DFT results

We ran HSE06 ΔSCF on r2SCAN+rVV10 geometries on a C atom (bonded to 2 H and C; one of 2 alike) of gaseous 1,3-butadiene (isolated, in vacuum) and found that its C 1s binding energy (referenced to the vacuum level, calibrated to one measured line) is 290.13 eV and its C 1s CLS relative to C coordinated to 4 H in an isolated CH<sub>4</sub> molecule is -0.71 eV.

When the [1-10]-axis Σ11 (113) symmetric tilt CSL boundary with titanium solute atoms in body-centred cubic molybdenum (GB solute coverage = 1.01 atoms nm⁻²) is calculated with RPBE (remark: the same calculation in r2SCAN missed its lab check), the most negative segregation energy among the sites, from the most stable site in bulk Mo (negative = attractive) is -0.27 eV.

We ran ωB97M-V//ωB97X-D3(BJ) on the gas-phase abstraction Ru(dmbd)(CO)3 + NH2 → Ru(CH3C(CH2)C(CH2)CH2)(CO)3 + NH3 (dmbd: 2,3-dimethylbutadiene) (remark: this method missed its lab check on transition metals' reaction enthalpies) and found that its ΔH of reaction at 298 K is -56.5 kJ/mol, its Gibbs free energy of reaction at 100 °C and 1 bar is -58.3 kJ/mol, its Gibbs free energy of reaction at 200 °C and 1 bar is -58.9 kJ/mol, its Gibbs free energy of reaction at 300 °C and 1 bar is -59.6 kJ/mol and its Gibbs free energy of reaction at 400 °C and 1 bar is -60.3 kJ/mol.

We ran HSE06 ΔSCF on an O atom (bonded to 3 Al at 1.74 to 1.97 Å; 1.1 Å from the defect's centre; 4.7 Å into the amorphous Al2O3 from the interface at the N face (000-1) of Al0.25Ga0.75N) at an O vacancy (charge +2; 3.9 Å into the amorphous Al2O3 from the interface at the N face (000-1) of Al0.25Ga0.75N) in a stack of Al<sub>2</sub>O<sub>3</sub>/Al<sub>0.25</sub>Ga<sub>0.75</sub>N(0001) (remark: atoms' shifts narrowly missed their lab check; one small model of the interface; the glass has partly ordered; includes a wider rearrangement of the stack; atoms move off their sites) and found that its defect-induced shift in the O 1s binding energy of the same atom is 1.28 eV.

When an In atom (bonded to 6 O; 3.47 Å from the defect) at interstitial H (charge -1; as H on metal; nearest metals Zn at 1.6 Å, Zn at 1.7 Å, Ga at 2.7 Å, In at 2.9 Å and In at 3.3 Å) in InGaZnO<sub>4</sub> quenched into the amorphous state at 3 K ps⁻¹ is calculated with r²SCAN (remark: such values missed their lab check, which had only other elements; a learned potential made the glass; usually not the lowest form at this charge), the nuclear quadrupole interaction constant C_Q(¹¹⁵In) is -278 MHz and the η<sub>Q</sub> is 0.27.

When Zr<sub>3</sub>Al<sub>4</sub>C<sub>6</sub> (R-3m) (relaxed using the r2SCAN functional) is calculated with GGA-PBEsol, the mean Fermi velocity v<sub>F</sub> is 5.04 ×10⁵ m/s.

When the C-decorated interface (3.3 C/nm²) between the Al and Al<sub>2</sub> terminations of θ-CuAl<sub>2</sub>(110) (bottom-up layer sequence, 0° between close-packed rows) is calculated with RPBE (remark: the same calculation in r2SCAN missed its lab check; an idealized interface), the work of separation at the weakest cut is 1.79 J/m2.

We ran r2SCAN+rVV10//rev-vdW-DF2 on CH<sub>3</sub>N_ads on cobalt (0001) (remark: the same calculation in rev-vdW-DF2 missed its lab check) and found that its E<sub>f</sub> [CH<sub>4</sub>(g)/NH<sub>3</sub>(g)/H<sub>2</sub>(g) reference] is 0.66 eV.

We ran rev-vdW-DF2 on the reaction N(CH<sub>3</sub>)<sub>2</sub>(a) → CH<sub>3</sub>NCH<sub>2</sub>(a) + H(a) on Al-terminated γ-TiAl(110) (remark: this method missed its lab check) and found that its E<sub>TS</sub> − E<sub>IS</sub>, with the adsorbed reactant as initial state is 1.21 eV.

When H<sub>2</sub>O adsorbed on the bare (0001) facet of Ru (0.99 intact molecules per nm²) is calculated with r2SCAN+rVV10, the total Bader charge summed over the adsorbate atoms, net of nuclear charge is 0.03 e and the Φ(with adsorbate) − Φ(without adsorbate) is -0.53 eV.

We ran r2SCAN+rVV10 on the band of the C-C stretch of CH3 bonded to C (mixed with the rock of CH3 bonded to C; one mode per cell) at the reacting site after the step N-H* + Hf(NEtMe)4 → N-Hf(NEtMe)3* + HNEtMe on β-Si<sub>3</sub>N<sub>4</sub>(0001) with 6.0 NH<sub>2</sub>/nm² and 6.0 NH/nm² (1.5 nm² supercell) (remark: not checked against measurements; the product may have lower forms) and found that its per-cell infrared absorption intensity for light polarized normal to the surface is 1.3 km/mol.

We ran transition-state theory on rev-vdW-DF2//r2SCAN+rVV10 on (cyclopentadienyl)tris(dimethylamido)hafnium adsorbed on Cu2O(100) with 5.6 bridging OH per nm² (a model of copper's native oxide) (1.43 nm² cell, gas at 10 Pa) (remark: not checked against measurements) and found that its log10 of the equilibrium site occupancy (fraction of sites) by the intact molecule at 250 °C, neglecting reactions is -7.2.

When an S atom (bonded to 2 C, and to Ti of the surface) of intact adsorbed thiophene on bare TiSi<sub>2</sub> (001) substrate (C54 phase) (adsorbate coverage of 0.64 per nm²) is calculated with PBEsol ΔSCF on r2SCAN+rVV10 geometries (remark: not checked against measurements; the thin slab distorts; the surface is metastable, as it has a lower form), the core-level S 2p3/2 binding-energy shift (relative to S bonded to 2 C in gaseous thiophene, after adding the adsorbate-free surface's work function) is -2.67 eV.

When SiCl<sub>2</sub>N(C(CH<sub>3</sub>)(NCH(CH<sub>3</sub>)<sub>2</sub>))(CH(CH<sub>3</sub>)<sub>2</sub>)* → SiClN(C(CH<sub>3</sub>)(NCH(CH<sub>3</sub>)<sub>2</sub>))(CH(CH<sub>3</sub>)<sub>2</sub>)* + Cl* on the Ni-terminated δ-Ni<sub>2</sub>Si(100) surface (axes b < a < c) is calculated with r2SCAN+rVV10//rev-vdW-DF2 (remark: not checked against measurements), the Δ<sub>r</sub>E for separately adsorbed species is -0.60 eV.

When the second transition state in the aqueous cleavage of the Si-N bond of Si(NHSiH3)F2-NHSiH3 (a cluster model of silicon nitride) by F⁻ (3 further explicit waters, etchant at 1 mol/L, associative path; at this point: 2 H transfers) is calculated with B3LYP-D4/C-PCM, the d(Si–N) for the bond to the leaving group is 1.821 Å and the magnitude of the imaginary frequency ν‡ is 1024 cm-1.

When a regular Si-Si bond site near the interface in model 3 of the SiO<sub>2</sub>/Si(001) stack (Δz = 1.6 Å into Si from interface 1, bonded to 1 O, 3 Si) is calculated with HSE (remark: one site in one model; one charge is only metastable; this method missed its lab check), the thermodynamic transition level ε(+2/0) relative to the valence band maximum of amorphous SiO<sub>2</sub> is 2.87 eV, the E<sub>C</sub> − E<sub>t</sub> (+2/0, a-SiO<sub>2</sub>) is 4.61 eV, the thermodynamic charge-state transition energy (+1/0) from the top of the silicon valence band is -1.00 eV, the trap level depth E<sub>c</sub> − E<sub>t</sub> for the +1/0 transition, relative to E<sub>c</sub> of silicon is 2.13 eV, the thermodynamic transition level ε(+1/0) relative to the valence band maximum of amorphous SiO<sub>2</sub> is 2.42 eV and the E<sub>C</sub> − E<sub>t</sub> (+1/0, a-SiO<sub>2</sub>) is 5.05 eV.

We ran PBEsol ΔSCF on r2SCAN+rVV10 geometries on a surface Ti atom (bonded to 5 N and H, and to C of the adsorbate; 0.1 Å below the adsorbate-free surface's top heavy atom) beside intact adsorbed GaEt3 on clean TiN(100) (adsorbate coverage of 0.86 per nm²) (remark: its lab check passed, but had no case like this; its calibration, in a metal, may not carry over) and found that its E<sub>B</sub>(Ti 2p3/2) (E<sub>F</sub> = 0, calibrated to one experimental line) is 454.82 eV.

When the point defect Ru<sub>W</sub> in alpha-wolfram is calculated with r²SCAN (remark: the same calculation in PBEsol missed its lab check), the relaxation volume is -1.9 Å³, the strain derivative of the formation energy under tensile biaxial strain in the (110) plane is 46 meV/% and the ∂E<sub>form</sub>/∂ε for [100] uniaxial loading with free lateral relaxation, tensile strain positive is 18 meV/%.

When the K + Nb system (two neutral atoms in free space) (stationary Nb atom bombarded by K at the stated lab energy, classical treatment, repulsive wall only, lowest state found) is calculated with scalar-relativistic r2SCAN (remark: not checked against measurements), the nuclear stopping cross-section ε<sub>n</sub> at an incident energy of 142 eV is 247 eV Å², the nuclear stopping cross-section ε<sub>n</sub> at an incident energy of 426 eV is 443 eV Å², the nuclear stopping cross-section ε<sub>n</sub> at an incident energy of 1421 eV is 756 eV Å² and the nuclear stopping cross-section ε<sub>n</sub> at an incident energy of 4263 eV is 1090 eV Å².

When the reaction [C2H5O]* + MoOCl4 → Cl* + [C2H5O]MoOCl3 at a full inhibitor layer of ethanol (bound by EtOH + OH* → C2H5O* + H2O; 3.4 per nm²) on amorphous SiO<sub>2</sub> with 4.1×10¹⁴ OH/cm² (1.45 nm² surface unit cell) is calculated with HSE06-D3(BJ)//r2SCAN+rVV10 (remark: not checked against measurements; an unconfirmed saddle; one patch of a glass that a learned potential made; the slab has a lower form), the saddle-point energy relative to the isolated reactants is 0.49 eV and the activation barrier relative to the adsorbed state is 1.28 eV.

When dissociative electron ionisation of an isolated GaF<sub>2</sub>I molecule into GaF<sub>2</sub>⁺, atomic iodine and 2 outgoing electrons is calculated with CCSD(T)//ωB97X-D3(BJ) (remark: not checked against measurements), the 0 K thermochemical limit for the reaction is 12.18 eV.

When the O<sub>As</sub>–Cu<sub>Ga</sub> complex in cubic gallium monoarsenide (global-minimum configuration found for each charge state) is calculated with DD-r2SCAN, the lowest principal value of the elastic dipole tensor for q = -1, E<sub>F</sub> = E<sub>VBM</sub> (positive = expansive) is -12.0 eV, the intermediate principal component of the defect elastic dipole in charge state -1, Fermi energy at the valence-band maximum, positive for a defect that expands the host is -12.0 eV and the largest eigenvalue of the defect force-dipole tensor at charge -1, with the Fermi level at the valence band edge (positive when the defect expands the lattice) is -4.8 eV.

We ran GGA-PBEsol on the band of the antisymmetric Ge-H stretch of GeH3 bonded to Si (2 modes per cell) at the reacting site after the step GeH4(g) → GeH3* + H* (at the two atoms of one dimer (bare Si and bare Si)) on clean Si(001)-2×1 (2.4 nm² cell) (remark: the product may have lower forms) and found that its intensity-weighted band centre (harmonic) is 2087 cm-1.

When a Ga atom (neighbours O at 1.81, 1.94, 1.94 and 2.07 Å; nearest metal Ga at 2.91 Å; 2.08 Å from the defect) at an O vacancy (charge +1; the missing O was bonded to 3 Ga; nearest metals Ga at 2.0 Å, Ga at 2.1 Å, Ga at 2.4 Å, Ga at 2.8 Å and Ga at 3.3 Å) in amorphous In-Ga mixed oxide with a molar In-to-Ga ratio of 1:2 is calculated with HSE06 on r2SCAN geometries (remark: a learned potential made the glass; this form is never the stable one in HSE06), the s-channel spin population in the atom's projector augmented-wave sphere is 0.029 electrons, the n<sub>p</sub>↑ − n<sub>p</sub>↓ within the atomic PAW sphere is 0.028 electrons and the d contribution to the atomic spin moment inside the PAW sphere is 0.005 electrons.